Simulation summary

orthorhombic Ba1 O6 Pb1 Ti2 (Pmm2) | SevenNet-l3i5 (machine-learned potential) (remark: doubtful: it relaxed to a cell whose proportions differ from the given one's by over 8%) | volume: 14.2 Å³/atom
orthorhombic Mo1 O6 S1 (Pmn2_1), at 1.5 GPa | HSE06 (remark: doubtful: the gap is so narrow that the bands may be crossed or inverted) | computed smallest direct gap: 0.559 eV
AlNi (R-3m) | MS2 (remark: doubtful) | mean Fermi velocity: 6.369 10⁵ m/s
Ti5RuAl10 (P4mm) | LDA (remark: doubtful: it includes the strain energy of another functional's geometry) | formation energy: -0.45 eV/atom